We ran LAK on a freestanding sheet of GeBi2STe3 (+4.5% in-plane uniaxial strain perpendicular to the shortest lattice vector, other dimensions fixed) (remark: doubtful) and found that its electron affinity is 5.07 eV.

When a sheet of GeSb2Se2Te2 (+1.5% uniaxial strain along a shortest lattice vector, other dimensions held) is calculated with DFT (LDA) (remark: doubtful), the electron affinity is 5.92 eV.